Formula; Space group; System; Functional; Result
NbMo3Se6Te2; P3m1; -1.6% biaxial strain in the (0001) plane; r²SCAN+D3(BJ); "lattice parameter along the a axis 3.344 Å; c 26.59 Å; density ρ 7.157 g/cm^3; mean nearest-neighbour (NN) spacing 2.568 Å; d_min(Mo–first shell) 2.522 Å; maximum distance from Mo to its first-shell neighbors 2.699 Å"
Au4In3Sb2Sn3; #160; biaxially strained by -0.5% in the (0001) plane; r2SCAN; "lattice parameter along the a axis 4.629 Å; c 48.54 Å; density ρ 9.577 g/cm^3; mean nearest-neighbour (NN) spacing 2.864 Å; d_min(In–first shell) 2.827 Å; maximum distance from In to its first-shell neighbors 3.445 Å"
Cu2Ga2S5Zn; #8; biaxially strained by +2.4% in the (010) plane; r2SCAN; "lattice parameter along the a axis 19.96 Å; cell length b 3.685 Å; c 5.483 Å; density ρ 4.215 g/cm^3; mean nearest-neighbour (NN) spacing 2.303 Å; d_min(Ga–first shell) 2.281 Å"
Fe3AlInSi3; P-1; -; HSE06; "lattice parameter along the a axis 4.566 Å; cell length b 6.413 Å; c 7.622 Å; density ρ 6.494 g/cm^3; mean nearest-neighbour (NN) spacing 2.303 Å; d_min(Fe–first shell) 2.212 Å"
GeTi8; #139; -1% uniaxial deformation along [110]; r2SCAN; "lattice parameter along the a axis 8.721 Å; c 3.959 Å; density ρ 5.026 g/cm^3; mean nearest-neighbour (NN) spacing 2.830 Å; d_min(Ge–first shell) 2.814 Å; maximum distance from Ge to its first-shell neighbors 2.892 Å"
Ca4SSb2; #122; biaxially strained by +0.5% in the (001) plane; HSE06; "lattice parameter along the a axis 9.200 Å; c 9.503 Å; density ρ 3.599 g/cm^3; mean nearest-neighbour (NN) spacing 2.989 Å; d_min(S–first shell) 2.955 Å; maximum distance from S to its first-shell neighbors 2.955 Å"
CuS2O7; P-1; at 3 GPa; r2SCAN; "lattice parameter along the a axis 4.906 Å; cell length b 6.606 Å; c 8.006 Å; density ρ 3.154 g/cm^3; mean nearest-neighbour (NN) spacing 1.505 Å; d_min(O–first shell) 1.421 Å"
ordered Si0.5Sn0.5; #186; -; r2SCAN; "lattice parameter along the a axis 4.237 Å; c 6.992 Å; density ρ 4.484 g/cm^3; mean nearest-neighbour (NN) spacing 2.600 Å; d_min(Si–first shell) 2.600 Å; maximum distance from Si to its first-shell neighbors 2.615 Å"